DFT results

Crystal  System  Method  Remark  Result
reaction CH₃C(O)CHCHCHCH* + O* → CH₃C(O)CHCCHCH* + OH* on the Ir(111) surface  -  optB88-vdW//rev-vdW-DF2  not checked against measurements  reaction energy (each species adsorbed separately) 0.02 eV
the reaction CH* + O* → OH* + C* on Ru(10-11)  -  r²SCAN+rVV10//rev-vdW-DF2  not checked against measurements  reaction energy (each species adsorbed separately) 0.38 eV
bare GaN(10-10) slab  etch step (*Cl)2(*N)GaCl → the surface without it + GaCl3(g) (GaCl3 leaving; once the site has reacted with 3 Cl2), 0.99 nm² slab model  rev-vdW-DF2//r²SCAN+rVV10  not checked against measurements; it's only for a move to another site  reaction energy (to the adsorbed products, before desorption) -0.88 eV
clean GaAs(001)-β2(2×4), strained by +3.0% in its plane  reaction 2 As (top layer) → As2(g) + a dimer vacancy (desorption of a group V dimer) at the two atoms of one dimer (bare As and bare As), the dimer is a top one, 2.71 nm² cell  ωB97M-V//r²SCAN+rVV10  not checked against measurements; for the first to leave a perfect terrace  reaction energy (to the separated products) 3.51 eV
reaction Ti(CH3CH(CH2)CH3)I3* → Ti(CH3C(CH2)CH3)I3* + H* on Al-terminated γ-TiAl(110)  -  RPBE//rev-vdW-DF2  this method puts whole depositions too far uphill  reaction energy (each species adsorbed separately) 0.43 eV
reaction Ni(tmeda)Cl* → Ni(tmeda)* + Cl* on Al/Ni-terminated NiAl(110)  tmeda: tetramethylethylenediamine  RPBE//rev-vdW-DF2  this method puts whole depositions too far uphill  reaction energy (each species adsorbed separately) 0.00 eV
Si(001)-(2×1) with all other surface sites capped by H  reaction GeH3* → GeH* + H2(g) (elimination from an adsorbed fragment; the group's H leaves with one of its own H atoms) at the two atoms of one dimer (Ge-GeH3 and Ge-H), lateral cell area of 2.36 nm²  RPBE//r²SCAN+rVV10  not checked against measurements  reaction energy (to the separated products) 1.26 eV; reaction energy (to the adsorbed products, before desorption) 1.21 eV; desorption energy of the gaseous product 0.05 eV
N₂O(ads) → N₂(ads) + O(ads) on the Rh(111) surface  -  optB88-vdW//rev-vdW-DF2  not checked against measurements  reaction energy (each species adsorbed separately) -2.65 eV
otherwise clean Ge(001)-2×1  reaction H* + Cl* → HCl(g) (recombinative desorption) at the two atoms of one dimer (Ge-H and Sn-Cl), 2.56 nm² cell  HSE06-D3(BJ)//r²SCAN+rVV10  not checked against measurements; the reference surface relaxed to a lower form  reaction energy (to the separated products) 1.72 eV; reaction energy (to the adsorbed products, before desorption) 1.48 eV; desorption energy of the gaseous product 0.24 eV
AlH(CH₃)₂F* + RhF₅* -> Al(CH₃)₂F* + RhHF₅* on Al/Rh-terminated RhAl (110)  -  optB88-vdW//rev-vdW-DF2  this method puts whole depositions too far uphill; a pose with a barely broken bond is lower; the surface itself rearranges  reaction energy (each species adsorbed separately) 1.46 eV
amorphous Al₂O₃ with 7.2 OH per 100 Å² of surface  reaction GeCl4 → GeCl3* + Cl*, slab cell with a surface area of 1.11 nm²  rev-vdW-DF2//r²SCAN+rVV10  not checked against measurements; a product has no bond to the surface, and might desorb; one patch of a glass that a learned potential made; the slab has a lower form  reaction energy (from the separated reactants to the adsorbed products) -0.91 eV
dissociation of adsorbed SiF₂N(CH₃)₂ into SiFN(CH₃)₂* and F* on Si-terminated t-WSi₂(112) (tetragonal)  -  r²SCAN+rVV10//rev-vdW-DF2  not checked against measurements  reaction energy (each species adsorbed separately) 0.37 eV
pristine Co(0001)  reaction Ru(EtCp)2 → Ru(EtCp)* + EtCp* (Ru(EtCp)2 = bis(ethylcyclopentadienyl)ruthenium) at a full inhibitor layer of aniline (bound by aniline → C6H6N* + ½ H2; 2.0 per nm²), slab cell with a surface area of 1.47 nm²  r²SCAN+rVV10  not checked against measurements; the inhibitors move aside, over an unknown barrier  reaction energy (from the separated reactants to the adsorbed products) -0.13 eV
(0001) surface of β-Si₃N₄ with 6.0 OH and 6.0 NH groups per square nanometre  reaction O-H* + hexyne → O-(hexyne·H)* (hexyne = 3-hexyne), slab cell with a surface area of 1.50 nm²  rev-vdW-DF2//r²SCAN+rVV10  not checked against measurements; the slab has a lower form  reaction energy (from the separated reactants to the adsorbed products, with the surface annealed) -1.39 eV
reaction Ni(CH2CHCH2)(Cp)* → Ni(CH2CHCH2)* + (Cp)* on Si-terminated NiSi2(111)  -  rev-vdW-DF2  this method puts whole depositions too far uphill  reaction energy (each species adsorbed separately) -1.26 eV
*MoO(H₂O)N → *MoON + *H₂O on β-Mo₂N(001) (Mo/N-terminated)  -  r²SCAN+rVV10//rev-vdW-DF2  this method puts whole depositions too far uphill  reaction energy (each species adsorbed separately) 0.17 eV
phosphosilicate glass with one P to eight Si (modelled as Si32P4O74)  reaction Si-O + H2O → Si-OH + H-O of one molecule with one Si-O bond, lowest found in a search over such bonds  rev-vdW-DF2 on r²SCAN+rVV10 geometries  the same calculation in r2SCAN+rVV10 missed its lab check on reaction energies; the glass is a bond-switching model  reaction energy (from the free gas and the empty glass, negative if favourable) -0.67 eV
amorphous Si2N2O with 1.7 NH2, 3.4 OH and 3.4 NH per nm²  reaction O-H* + SiH4 → O-SiH3* + H2, 1.18 nm² cell  rev-vdW-DF2//r²SCAN+rVV10  not checked against measurements; its edge-sharing tetrahedra may be unusually reactive; one patch of a glass that a learned potential made; the slab has a lower form  reaction energy (from the separated reactants to the separated products) -0.95 eV
methylated amorphous SiO₂ with 2.8 × 10¹⁴ Si-CH₃/cm² and 1.4 × 10¹⁴ OH/cm² (SiOCH model)  reaction O-H* + WF6 → O-WF5* + HF, slab cell with a surface area of 1.45 nm²  rev-vdW-DF2//r²SCAN+rVV10  not checked against measurements; one patch of a glass that a learned potential made; the slab may have a lower form  reaction energy (from the separated reactants to the adsorbed products) -0.22 eV; reaction energy (from the separated reactants to the separated products) -0.14 eV; desorption energy of the gaseous product 0.08 eV
CCCHCHCHCHCHO(ads) → CCCHCHCHCHCO(ads) + H(ads) on the Cu(111) surface  -  optB88-vdW//rev-vdW-DF2  not checked against measurements  reaction energy (each species adsorbed separately) 0.51 eV
a-Si:H with 10 at.% H (H₁₂Si₁₀₈ model)  reaction Si-H + H2 → Si-H + H2 of one molecule with one Si-H bond, at one 1.49 Å bond picked as typical, with the attacked Si bonded to 1 H and 3 Si, and the leaving H to 1 Si  r²SCAN on r²SCAN+rVV10 geometries  the same calculation in r2SCAN+rVV10 missed its lab check on reaction energies; a learned potential made the glass; some cells of the glass have a lower form; an exchange, so it measures only a rearrangement of the glass  reaction energy (from the free gas and the empty glass, with the by-product removed to the gas, negative if favourable) 0.00 eV
the reaction Sc(acac)2* → Sc(acac)* + acac* on Al/Sc-terminated Al3Sc(111)  acac: acetylacetonate  rev-vdW-DF2  this method puts whole depositions too far uphill  reaction energy (each species adsorbed separately) 0.62 eV
reaction Al(N(CH3)2)2* → Al(N(CH3)2)* + N(CH3)2* on Al-terminated Al3Ta(110)  -  RPBE//rev-vdW-DF2  this method puts whole depositions too far uphill  reaction energy (each species adsorbed separately) 0.50 eV
reaction Al(EtCp)(CH3)2* → Al(EtCp)(CH3)* + CH3* on Al/Ir-terminated IrAl(110)  -  RPBE//rev-vdW-DF2  this method puts whole depositions too far uphill  reaction energy (each species adsorbed separately) -0.48 eV